First-principles data

Within HSE06, the complex formed by phosphorus on the silicon site and interstitial nitrogen in 4H-silicon carbide (P6_3mc) (most stable geometry for each charge state) (remark: the pair may not be bound; not checked against measurements) is found to have a charge-state +2 relaxation volume, Fermi level pinned to the valence band edge of 8.1 Å³, a relaxation volume ΔV_rel of the +2 charge state, Fermi energy at the conduction band edge of 8.8 Å³, a sensitivity of the defect formation energy to biaxial tensile strain in the (001) plane, charge state +2, electron chemical potential at the VBM of -300 meV/%, a minimum ∂E_form/∂ε over orientations, uniaxial tension along [100] with lateral relaxation, charge state +2, Fermi level at Ev of -193 meV/% and a maximum strain derivative of the defect formation energy over orientations, uniaxial tension along [100], charge state +2, Fermi level at the VBM of -25 meV/%.